First-principles data

Compound, Symmetry, Method, Remark, Result
BiLa4Se3, #139, r2SCAN+rVV10, -, mean Bader basin volume (La) 24.1 Å³; mean Bader basin volume (Bi) 42.6 Å³; mean Bader basin volume (Se) 34.4 Å³
ClCu6O8Y, #225, r²SCAN, "metallic, and in good metals electrons carry most of the heat", bulk over shear modulus 2.87; longitudinal sound speed 6.51 km/s; transverse sound speed 3.17 km/s; mean sound speed 3.56 km/s; Debye temperature 462 K; minimum lattice thermal conductivity 1.4 W/(m K)
Sr2Cu9Al, Cmmm, r²SCAN, -, field gradient Vzz (Sr) 6.81 ×10²¹ V/m²; field gradient's asymmetry (Sr) 0.12; quadrupole coupling size (Sr) 50.2 MHz; highest NQR line (Sr) 8.36 MHz; field gradient Vzz (Al) 1.46 ×10²¹ V/m²; field gradient's asymmetry (Al) 0.19
C14H18BrNO3, P-1, r2SCAN+rVV10, -, electron effective mass 13.00 electron masses
Mg5Zr, #123, r²SCAN, -, resistivity times mean free path along worst axis 23.9 ×10⁻¹⁶ Ω m²
Ag2BaF8, #97, r²SCAN, -, gap slope with pressure -48.2 meV/GPa; calculated gap slope with log volume 1.25 eV; calculated least direct gap slope with log volume 1.06 eV; hydrostatic bulk modulus 26.0 GPa
CeCd2, P6/mmm, r²SCAN, -, magnetic moment 0.5 μB per atom
H4La2Se, #166, r²SCAN, -, mean Bader basin volume (La) 20.4 Å³; mean Bader basin volume (H) 9.2 Å³; mean Bader basin volume (Se) 30.3 Å³
C12H15N3O4, P1, r2SCAN+rVV10, -, formation energy -0.3 eV per atom
manganese trifluoride (MnF3), #2, r2SCAN+U, -, effective density of valence states at 300 K 6e+19 per cm³; distance to the next valence band of its spin 0.00 eV; distance to the valence top of the other spin 2.60 eV
Hg2OCl, C2/c, r²SCAN, -, hole mass (along b) 0.98 m_e; hole mass (at 9° from [10−1]) 1.2 m_e; hole mass (at 23° from [101]) 2.8 m_e
HO8Se2Tl3, #12, r²SCAN, -, "electrons per atom (filled shells, Se 4p) 1.5; band centre from the valence band top (filled shells, Se 4p) -5.46 eV; electrons per atom (filled shells, O 2p) 4.8; band centre from the valence band top (filled shells, O 2p) -2.46 eV"
Br5PbRbZn, #15, r2SCAN+rVV10, -, field gradient Vzz (Rb) 3.92 ×10²¹ V/m²; field gradient's asymmetry (Rb) 0.57; quadrupole coupling size (Rb) 12.6 MHz; highest NQR line (Rb) 6.66 MHz; field gradient Vzz (Pb) -22.1 ×10²¹ V/m²; field gradient's asymmetry (Pb) 0.19
Ag2Bi2Na3Rb, #6, r2SCAN+rVV10 shifted to the HSE06 gap, -, refractive index at 589 nm (along b) 3.36; refractive index at 589 nm (at 19° from a) 3.49; refractive index at 589 nm (at 31° from c) 4.70
RhRu2, #63, r²SCAN, -, states at the Fermi level per eV per atom of its element (Ru 4d) 0.80; states at the Fermi level per eV per atom of its element (Rh 4d) 0.74
PdSr2Zn2, #12, r²SCAN, -, formation energy -0.4 eV per atom